First-principles data

Compound & Space group & Case & Theory & Result \\
\hline
Zr₈CN₂ & C2/m & (010) surface plane, slab thickness = 3.8 Å & DFT (r2SCAN) & mean distance to the nearest neighbour 2.130 Å; distance between the film's outermost nuclei 3.014 Å; shortest distance between two atoms 2.070 Å \\
Sc₃AsTe & P2₁/m & (010) surface plane, slab thickness = 7.9 Å & DFT (r2SCAN) & surface energy 1.22 J/m² \\